Computed values

[PET-MAD-S 1.6 (machine-learned potential)] Ti7C3N4 (space group R3m), +1.5% biaxial strain in the (11-20) plane: energy relative to the unstrained structure = 7.277 meV/atom, mean in-plane stress σ∥ (positive = tensile) = 7.734 GPa
[GFN1-xTB (tight binding)] ordered Al₀.₇₅In₀.₂₅P (space group #38), uniaxial [100] strain of +1.5%: energy relative to the unstrained structure = 1.360 meV/atom, σ_uniaxial (tensile > 0) = 1.253 GPa
[SevenNet-l3i5 (machine-learned potential)] BiPd (space group Cmc21), +0.8% biaxial strain in the (100) plane: energy relative to the unstrained structure = 0.430 meV/atom, mean in-plane stress σ∥ (positive = tensile) = 0.397 GPa
[rigid-ion Morse (force field)] 2H-copper aluminum oxide (space group #194), uniaxial [0001] strain of -4.5%: energy relative to the unstrained structure = 54.30 meV/atom, σ_uniaxial (tensile > 0) = -40.84 GPa
[SevenNet-l3i5 (machine-learned potential)] KTaO3 (space group Pm-3m), -1% biaxial strain in the (001) plane: energy relative to the unstrained structure = 3.844 meV/atom, mean in-plane stress σ∥ (positive = tensile) = -4.804 GPa
[PBE+D3(BJ)] TaMo₃S₆Se₂ (space group #44), uniaxial [100] strain of +1%: energy relative to the unstrained structure = 1.094 meV/atom, σ_uniaxial (tensile > 0) = 1.914 GPa
[optB88-vdW] WMo₂S₆ (space group #8), uniaxial [010] strain of +0.75%: energy relative to the unstrained structure = 0.646 meV/atom, σ_uniaxial (tensile > 0) = 1.488 GPa
[SevenNet-0 (machine-learned potential)] L21 Ni₂MnGa, uniaxial [111] strain of +0.75%: energy relative to the unstrained structure = 0.357 meV/atom, σ_uniaxial (tensile > 0) = 1.233 GPa